DFT results

| Formula | Space group | Case | Functional | Remark | Result |
|---|---|---|---|---|---|
| germanium | - | N substitutional adjacent to an O interstitial defect, at the measured lattice, charge -1, atom: O with 2 Ge at 1.77 to 1.81 Å, part of the defect | HSE06 ΔSCF on r²SCAN geometries | such values missed their lab check; one k-point can split like atoms by about 0.3 eV | O 1s binding energy minus that of interstitial oxygen in charge state 0 0.01 eV |
| InGaZnO4 (amorphous, quench rate = 270 K/ps) | - | O atom (bonded to 1 In, 2 Ga and 1 Zn; 3.01 Å from the defect) at an O vacancy holding one H (charge -1; as H on metal; the missing O was bonded to 2 In and 1 Ga; nearest metals In at 1.8 Å, Ga at 2.1 Å, In at 2.4 Å, In at 3.5 Å and Ga at 3.5 Å) | LAK on r²SCAN geometries | such values missed their lab check; a learned potential made the glass; it may ionize in a larger cell; metals trap two of the electrons, and in HSE06 such forms are almost never as stable as charge +1; the sign means little, as η is near 1 | C_Q(¹⁷O) -1.10 MHz |
| amorphous InGaZnO_x (In/Ga/Zn molar ratio 1/1/2) | - | O atom (neighbours Ga at 1.85 Å (which has 4 O), Zn at 1.96 Å (4 O), Zn at 2.06 Å (4 O), In at 2.27 Å (6 O); 2.86 Å from the defect) at an O vacancy (charge +2; the missing O was bonded to 1 In, 1 Ga and 2 Zn; nearest metals Zn at 2.4 Å, In at 2.4 Å, Zn at 2.6 Å, Ga at 2.8 Å and Ga at 3.6 Å), spectral broadening 1 eV, measured ZnO peak used as the energy calibration standard | r²SCAN with half a core hole | such values missed their lab check; a learned potential made the glass; includes a lasting rearrangement of the glass | oxygen K-edge XAS onset (0.25 Mb cross-section threshold) 531.81 eV; O K-edge XAS centroid (528–548 eV) 539.05 eV; X-ray absorption peak energy Ep (O K edge, 1st of 5 peaks) 533.8 eV; O K-edge XAS peak position (peak 2 of 5) 537.1 eV; photon energy at the 3rd of 5 O K-edge absorption maxima 538.4 eV; O K-edge XAS peak position (4th of 5 peaks) 543.1 eV |
| NO* on Si-terminated Mo5Si3(110) | - | - | detailed balance with unit sticking on RPBE//rev-vdW-DF2 | the same calculation in rev-vdW-DF2 missed its lab check on binding energies | lg(k_des/s⁻¹) at T = 200 °C -3.3; lg(k_des/s⁻¹) at T = 300 °C 0.3; lg(k_des/s⁻¹) at T = 400 °C 2.8 |
| Ni on Pt's site in free-standing monolayer 1T-PtSe2 | - | - | dielectric-dependent range-separated hybrid r²SCAN | such values missed their lab check | acceptor level (0/−) above Ev 1.80 eV; acceptor level (0/−) below Ec 0.67 eV; (0/-1) transition level referenced to vacuum -4.64 eV; double acceptor level (−/2−) above Ev 2.63 eV; double acceptor level (−/2−) below Ec -0.16 eV; (-1/-2) transition level referenced to vacuum -3.81 eV |
| gaseous MoF2(OH) | - | name: difluoro(hydroxo)molybdenum | ωB97M-V//ωB97X-D3(BJ) | not checked against measurements | first vertical ionization energy 9.34 eV; adiabatic ionization potential 8.68 eV; electron affinity at the fixed neutral geometry 0.83 eV |
| gas-phase dissociative electron attachment e⁻ + TiCl3(OSiMe3) → TiCl3 + OSiMe3⁻ | - | - | r²SCAN-D4//ωB97X-D3(BJ) | not checked against measurements | minimum energy thermochemically required for the reaction at 0 K 2.16 eV |
| P on the Cu site at the (112)[1-10] symmetric tilt grain boundary in θ-CuAl2 | - | substituting for Cu in the grain-boundary plane, one solute per 0.83 nm² of GB area | r2SCAN | not checked against measurements | E_seg relative to a substitutional site in bulk CuAl2 (negative if bound) -0.15 eV |
| gas-phase dissociation TiMe2 → TiMe + CH3 | - | - | r²SCAN-D4//ωB97X-D3(BJ) | not checked against measurements | bond cleavage energy at 0 K 2.54 eV |
| C in place of one Ti atom 4.2 Å below the Si-terminated C49-TiSi2(021) surface | - | axes a < c < b, C relaxes off the site | r²SCAN+rVV10 on rescaled rev-vdW-DF2 geometries | the same calculation in rev-vdW-DF2 missed its lab check on pure metals; the real surface would probably be partly covered by its own adatoms | formation energy of substitutional C at the Ti site with respect to CH4(g) − 2 H2(g) and Ti(s) 5.75 eV; segregation energy E_seg with respect to the same type of site at a depth of 4.5 Å (negative if this site is favoured) -0.17 eV |
| OsScB2 | Pnma | r²SCAN geometry, b < a < c setting | r²SCAN + Boltzmann transport with a constant mean free path | this method missed its lab check; the bands' parts of the mean Hall coefficient nearly cancel, so unequal scattering could change even its sign | ordinary Hall coefficient for B ∥ a and ωcτ ≪ 1 at 295 K (RH < 0 for electrons) -11.7 ×10⁻¹⁰ m³/C; ordinary low-field Hall coefficient RH for B ∥ b at 295 K (negative for electrons) 2.07 ×10⁻¹⁰ m³/C; normal Hall coefficient at 295 K in a weak magnetic field parallel to c (negative for n-type conduction) 1.09 ×10⁻¹⁰ m³/C; low-field ordinary Hall constant at 295 K, averaged over field directions (positive if hole-like) -2.85 ×10⁻¹⁰ m³/C |
| gas-phase dissociative electron attachment e⁻ + PH2(NMe2) → PH(NMe2)⁻ + H | - | - | CCSD(T)//ωB97X-D3(BJ) | not checked against measurements | minimum energy thermochemically required for the reaction at 0 K 2.37 eV |
| gallium(III) oxide | C2/m | β-gallia type, b < c < a setting, β = 104°, biaxially strained with εxx = εyy ≥ 0 and σzz = 0, z normal to (010) | r2SCAN | - | out-of-plane strain at 0.8% biaxial strain -0.5 %; out-of-plane strain at 2% biaxial strain -1.1 %; out-of-plane strain at 4% biaxial strain -2.0 %; out-of-plane strain at 6% biaxial strain -2.8 % |
| gas-phase dissociative ionization e⁻ + InMe2Ph → InMePh + CH3⁺ + 2 e⁻ | - | - | ωB97M-V//ωB97X-D3(BJ) | not checked against measurements | minimum energy thermochemically required for the reaction at 0 K 12.52 eV |
| 4H-SiC(0001), with one H on each top Si atom, after adsorbing 6.1 H per nm² | - | 0.98 nm² cell | HSE06//r²SCAN+rVV10 | a rebuilt layer, which a real surface needn't reach; on the hexagonally stacked one of this polytype's two terraces; r2SCAN+rVV10 missed its lab check on level shifts | valence-band maximum (VBM) of the upper half-slab on the absolute vacuum scale -6.24 eV; lowest empty level of the top half of the slab, measured from vacuum -2.87 eV |
| Lu- and Nb-codoped o-HfO2 (Pca2₁), Lu at 12.5% and Nb at 12.5% of the cation sublattice | - | unstressed, one Hf24Lu4Nb4O64 special quasi-random structure, single-domain, long axis labelled 1, positive 3 along the polarization relative to the fluorite parent phase | HSE06 | not checked against measurements | elastic stiffness coefficient c44 (Voigt notation) 91 GPa; elastic stiffness coefficient c55 (Voigt notation) 79 GPa; elastic stiffness coefficient c66 (Voigt notation) 123 GPa |
| TaN/o-Hf0.5Zr0.5O2/TaN stack in short circuit ((001)-oriented Pca2_1 film, Ta-terminated (111) electrodes) | - | 6 cation planes thick, ordered alloy, rock-salt TaN strained to fit the film, abrupt single-domain model, polarization counted from cubic fluorite, planes counted from the interface that the polarization points away from | r²SCAN+rVV10 | not checked against measurements; an electrode reconstructed | mean QTAIM charge of the cations in cation plane 1 2.33 e; mean QTAIM charge of the cations in cation plane 2 2.66 e; mean QTAIM charge of the cations in cation plane 3 2.67 e; mean QTAIM charge of the cations in cation plane 4 2.67 e; mean QTAIM charge of the cations in cation plane 5 2.66 e; mean QTAIM charge of the cations in cation plane 6 2.15 e |
| Ge in place of one Al atom 5.8 Å below the Al-terminated RuAl(100) surface | - | - | rev-vdW-DF2 | - | Δz of Ge from the topmost clean-surface atoms (positive outward) -5.79 angstrom; shift of Ge from its lattice site 0.01 angstrom; nearest-neighbor Ge–Ru distance 2.56 angstrom; nearest-neighbor Ge–Al distance 2.99 angstrom; net Bader charge of Ge 0.28 e; largest shift in a host atom's position 0.04 angstrom |
| substitutional N at the O site in a-InGaZnO with In:Ga:Zn = 1:4:1 | - | on a threefold O site with Ga (1.83, 1.87 Å) and In (2.25 Å) neighbors in the defect-free host, Fermi energy at the conduction band edge, with respect to ½N2 and ½O2 | r2SCAN | a learned potential made the glass; not checked against measurements, and a related check on crystals missed; one site in one model | energy required to form the defect in charge state +1 6.04 eV; energy required to form the defect in charge state -1 4.04 eV |
| breakdown of CH3CCHC already adsorbed on Ni/Si-terminated NiSi(111) into CH3C* and CHC* | - | - | harmonic transition-state theory on RPBE//rev-vdW-DF2 | - | base-10 logarithm of the forward reaction rate constant in s⁻¹ at 200 °C -9.2; base-10 logarithm of the forward reaction rate constant in s⁻¹ at 300 °C -5.3; base-10 logarithm of the forward reaction rate constant in s⁻¹ at 400 °C -2.6; common logarithm of the rate constant of the back reaction in s⁻¹ per site, at 300 °C and unit coverages 1.8 |
| zinc-blende GaAs | F-43m | Cl on As's site | r²SCAN with HSE06 band edges | spin-orbit coupling matters here, and is left out | transition level (2+/0) above Ev 1.03 eV; transition level (2+/0) below Ec 0.33 eV |
| polar orthorhombic HfO2 (space group 29) with cation-site Ca at 6.25% and compensating O vacancies on 3.12% of the O sublattice | - | 0 GPa, one Hf30Ca2O62 quasirandom supercell, lowest of the unconstrained ferroelectric switching paths found, 32 formula units | HSE06 on r²SCAN+rVV10 geometries | - | calculated band gap Eg (at the transition state) 5.22 eV |
| Al(CH3)2Cl* on Al-terminated Al3Ti(110) | - | - | rev-vdW-DF2 | an adsorbate has partly split; some starts fell apart, so it may be short-lived | vibrational zero-point energy change accompanying adsorption 0 eV; adsorbate net charge from Bader charge analysis -0.79 e; adsorption-induced work function change at a coverage of one adsorbate per 1.4 nm² 0.25 eV; highest adsorbate normal-mode frequency (harmonic approximation) 2987 1/cm |
| aqueous cleavage of the Si-O bond of SiH-O at a corner of the cage Si4O6, whose other corners bear H (a cluster model of hydrogen silsesquioxane) by HF2⁻ | - | 3 extra explicit H2O, [etchant] = 1 M, associative pathway | LC-ωPBE-D3(BJ)/SMD//B3LYP-D4 | this method missed its lab check; rough, as its top isn't a saddle | ΔG‡ at 25 °C (maximum rise in G from the reactants or any prior minimum) 34.2 kJ mol⁻¹; log10 of the per-bond transition state theory rate in s⁻¹ at 25 °C in 1 M etchant 6.8 |
| orthorhombic Pca2_1 HfO2 with La and Ce on 12.5% and 6.25% of the cation sites and compensating V_O on 3.12% of the O sites | - | stress-free, Hf26La4Ce2O62 SQS supercell, one configuration | r2SCAN | not checked against measurements; the polar phase is strongly distorted | unit-cell edge length a 5.286 angstrom; unit-cell dimension along the b axis 5.163 angstrom; c-axis length 5.169 angstrom |
| a-SiC:H with 42 at.% H (modeled as Si40C44H60) | - | reaction Si-Si + HCl → Si-Cl + H-Si of one molecule with one Si-Si bond, at one 2.39 Å bond picked as typical, with the attacked Si bonded to 2 C and 2 Si, and the leaving Si to 1 H, 2 C and 1 Si at angles of 98°, 116° and 116° to the bond | transition-state theory on r²SCAN+rVV10 | not checked against measurements; the glass is a bond-switching model; may be several orders of magnitude too high; no tunnelling or back reaction | decadic logarithm of the rate coefficient in s⁻¹ for a molecule in the site neighbouring the bond at 25 °C -4.0; log₁₀ k_eff (effective rate per bond in s⁻¹, equilibrium with 1 bar gas, 25 °C) -15.1 |
| clean cobalt (0001) surface | - | reaction Ru(EtCp)2 → C14H17Ru* + H* (by C-H scission; Ru(EtCp)2 = bis(ethylcyclopentadienyl)ruthenium) at a full inhibitor layer of aniline (bound by aniline → C6H6N* + ½ H2; 2.0 per nm²), less one molecule per cell,, 1.47 nm² surface unit cell | r²SCAN+rVV10 | not checked against measurements; an unconfirmed saddle | ETS relative to the separated reactants -0.70 eV; ΔE‡ (from the adsorbed state) 0.54 eV; shift of the transition-state energy by the inhibitor, inhibited less uninhibited surface, each at its best site -0.09 eV |
| Hf(OiPr)4 adsorbed on bare W(110) | - | non-dissociative adsorption, θ = 0.67 nm⁻² | vdW-DF2 | - | shortest bond length between an Hf atom of the adsorbate and an W atom of the surface 2.90 angstrom |
| gas-phase dissociative ionization e⁻ + Mg(iPr)Cl → Mg(iPr)⁺ + Cl + 2 e⁻ | - | - | PBE0-D3(BJ)//ωB97X-D3(BJ) | not checked against measurements | minimum energy thermochemically required for the reaction at 0 K 11.05 eV |
| vacant O site near the boundary between non-crystalline Al2O3 and non-crystalline In3GaZn2O8 | - | 6.7 Å into the amorphous In3GaZn2O8 from interface 2, total charge 0, reaction: the O vacancy + H2 → 2 H on its cations | RPBE | one path at one site in one model; an end point may not be fully relaxed; more than one step, with one saddle converged; not checked against measurements | back-reaction barrier, Eb,rev 0.59 eV |
| reaction RuFCl(g) + e⁻ → RuF⁻(g) + Cl(g) | - | - | CCSD(T)//ωB97X-D3(BJ) | not checked against measurements | minimum energy thermochemically required for the reaction at 0 K 2.80 eV |
| reaction Ru(C6H6)(chd)* → Ru(chd)* + C6H6* on Ru/Si-terminated CsCl-type RuSi(110) | - | chd: 1,3-cyclohexadiene | harmonic transition-state theory on RPBE//rev-vdW-DF2 | only an estimate, as no saddle converged; the reactant is unbound in this method, so this means little | base-10 logarithm of the forward reaction rate constant in s⁻¹ at 200 °C -15.6; base-10 logarithm of the forward reaction rate constant in s⁻¹ at 300 °C -10.6; base-10 logarithm of the forward reaction rate constant in s⁻¹ at 400 °C -7.1 |